DFT results

interstitial H in amorphous SnO2 (mean over samples) was studied in r2SCAN meta-GGA (remark: a learned potential made the glass; not checked against measurements; the RPA puts such levels lower in energy), where its +1/-1 charge-state transition level measured downward from the CBM (each charge at its preferred site, non-hydride configurations excluded at -1) equals -1.40 eV. Within r2SCAN on HSE06 geometries, Zr replacing Hf adjacent to Si replacing Hf in ferroelectric orthorhombic hafnia (charge -1, spin 1/2, about C1 symmetry, nucleus: O with 1 Zr at 2.08 Å and 2 Hf at 2.08 to 2.19 Å, 2.56 Å from the atom with the most spin) (remark: the electron may be partly the host's own) is found to have a ¹⁷O quadrupolar coupling constant CQ of 1.36 MHz and a net spin within the atom's Voronoi cell of 0.032 electrons. A Ga atom (bonded to 1 O at 1.89 Å, 1 Cl at 2.26 Å and 2 As at 2.45 to 2.53 Å; bonded to the added Cl; 0.6 Å into the In0.5Ga0.5As from the interface) at a Ga dangling bond (backed by two As and one O) with added Cl (charge 0; 0.1 Å into the In0.5Ga0.5As from the interface) in a stack of Al2O3 on In0.5Ga0.5As(001) (cation-term.) was studied in HSE06 ΔSCF (remark: atoms' shifts narrowly missed their lab check; one small model of the interface; the alloy is an ordered stand-in), where its Ga 2p chemical shift relative to the same atom in the absence of the defect equals 0.55 eV. Within r2SCAN ΔSCF on r2SCAN+rVV10 geometries, an N atom (bonded to 2 C and Si, and to Mo of the surface) of intact adsorbed SiH2(NMe2)2 on Mo(110) (clean surface) (adsorbate coverage of 0.89 per nm²) (remark: its lab check passed, but had no case like this) is found to have an EB(N 1s) (EF = 0, calibrated to one experimental line) of 398.87 eV. an isolated slab with 6 metal-atom layers built from bulk P21/c ZrO2 in the (-111) orientation (unpassivated, 44 Å² cell containing 1 Ba_Zr and 1 oxygen vacancy, dopants in the second cation layer from the surface) was studied in r2SCAN on r2SCAN+rVV10 geometries (remark: not checked against measurements), where its solution energy per barium atom from rock-salt BaO, releasing monoclinic ZrO2 equals 1.497 eV per Ba and its dopant-induced shift in the vacuum-level step ΔE_vac (dopant side minus far side) equals -0.41 eV. cubic BN (F-43m) doped with O on 3.12% of the N sites (2.7×10²¹ cm⁻³) (periodic dopants in charge state q = 0, undoped lattice parameters from r2SCAN, w/o SOC) was studied in LAK on r2SCAN geometries (remark: not checked against measurements; the mass is rough, as the band is strongly mixed), where its doped-to-undoped band velocity ratio at the Fermi surface, corrected for supercell band folding equals 0.96. Within r2SCAN ΔSCF on r2SCAN+rVV10 geometries, a Cl atom (in Cl4Ta; bonded to Ta; accepting an H bond from O; one of 3 alike) of the adsorbed product of the step O-H* + TaCl5 → O-TaCl4* + HCl on α-cristobalite SiO2(101) slab with single (Q3) silanols at a coverage of 4.9 nm⁻² (adsorbate coverage of 0.61 per nm²) (remark: not checked against measurements; the product may have lower forms) is found to have an EB(Cl 2p3/2) minus mean EB of the 5 Cl bonded to Ta in gaseous TaCl5 of -1.20 eV, an initial-state contribution to the Cl 2p3/2 core-level shift relative to Cl bonded to Ta in gaseous TaCl5, a mean over 5 such atoms of -0.59 eV and a screening-induced part of the Cl 2p3/2 core-level shift relative to the average of 5 Cl atoms bonded to Ta in free TaCl5 molecules of -0.61 eV. Antisite Zn on the Ga sublattice adjacent to N replacing O in InGaZnO4 (IGZO) (P2/m) (cation-ordered model, O sublattice site surrounded by 2 Ga + 2 Zn at 1.99 Å on average, spin moment 2 μB at charge 0 and 1 μB at charge -1, higher-energy local minimum at charge -1) was studied in HSE06 hybrid DFT (remark: one charge is never the lowest (negative U); the pair isn't bound at some charges), where its generalized coordinate change ΔQ, charge states 0/-1 equals 2.10 amu^½ Å and its largest atom displacement on changing charge state, 0/-1 equals 0.11 Å.